First-principles data

Compound; Space group; System; Method; Remark; Substitution energy [eV]
tetragonal Sn2Ca4N; I41/amd; P dopant on a N site, on 1 of 4 sublattice sites; MACE-MPA-0 (machine-learned potential); -; 0.54
tetragonal In2ZnNiRh4; P4/mmm; Ag dopant on a Zn site, on 1 of 4 sublattice sites; r²SCAN; -; 1.38
trigonal SnTaHfSe6; P3m1; vanadium dopant on a Ta site, on 1 of 4 sublattice sites; r2SCAN+D3(BJ); doubtful: the cell may not be fully relaxed; -0.45
hexagonal GaSrSi; P-6m2; Al dopant on a Ga site, on 1 of 8 sublattice sites; HSE06; -; 0.20
CdI2-type TiTe2; -; Sc dopant on a Ti site, on 1 of 9 sublattice sites; OFR2; doubtful: it includes the strain energy of another functional's geometry; -0.85
monoclinic GaIn6Sb7; C2/m; Sn dopant on an In site (site 1 of 3), on 1 of 18 sublattice sites; GGA-PBEsol; -; -0.08
tetragonal In9LaCa2; P4/mmm; Sc dopant on a Ca site, on 1 of 4 sublattice sites; PET-OMAD-S (machine-learned potential); -; 0.09
trigonal SnCu2BaS4; P3121; Se dopant on a S site (site 1 of 2), on 1 of 12 sublattice sites; SG4; doubtful: it includes the strain energy of another functional's geometry; 0.20
orthorhombic ordered W0.25Mo0.75S0.5Se1.5; Pmm2; Fe dopant on a Mo site (site 2 of 3), on 1 of 6 sublattice sites; GGA-PBEsol; doubtful: it includes the strain energy of another functional's geometry; 2.55
SrMgPd2Ga; I-4m2; Al substituting for Ga, 1 in 5; HSE06; -; -0.06
NiAs-type TiSe; P63/mmc; Ga dopant on a Ti site, on 1 of 18 sublattice sites; HSE06; -; 3.06
monoclinic Sn2ZnBa; C2/c; Ag dopant on a Zn site, on 1 of 8 sublattice sites; HSE06; -; -0.01